Computed values

crystal & system & functional & remark & core-level Sb 3d5/2 binding-energy shift (relative to Sb bonded to 3 N in gaseous Sb(NMe2)3) [eV] \\
\hline
(101) face of alpha-cristobalite SiO$_2$ carrying 4.9 hydroxyls per square nanometre as single silanols & Sb atom (in C2H7NOSb; bonded to O and N, and to O of the surface) of the adsorbed product of the step O-Sb(NMe2)2* + H2O → O-Sb(NMe2)(OH)* + HNMe2 (earlier: Sb(NMe2)3 binds at O-H and loses NMe2 as HNMe2), coverage 0.61 per nm² & PBEsol ΔSCF on r2SCAN+rVV10 geometries & not checked against measurements; the product may have lower forms; less sure, as electrons probably drifted into a level that the hole pulls down & 1.82 \\